compound  space group  method  bulk modulus B [GPa]  experiment
fcc titanium  -  PBE  108  Ti (P63/mmc): bulk modulus = 107.7 GPa (293 K)
TaSiC2  P3m1  PBEsol  208  -
TiMoN2  P-6  PET-OMat-S (machine-learned potential)  276  -
Mg3Zn2Se5  Immm  PBEsol  71  -